When Al$_{4}$Au$_{3}$InY$_{2}$ in P$\bar{4}$m2 is calculated with DFT-r2SCAN, the modulus of rigidity (G) is 41.8 GPa, the Young modulus is 111 GPa, the Poisson's ratio is 0.32, the ρ is 8.23 g/cm^3, the bulk modulus of elasticity is 103 GPa and the A^U is 0.26. We ran r2SCAN+U on Rb3Co2F9 in C2 and found that its Bader volume averaged over Rb sites is 23.6 Å³, its Bader volume averaged over Co sites is 7.4 Å³ and its Bader volume averaged over F sites is 14.7 Å³.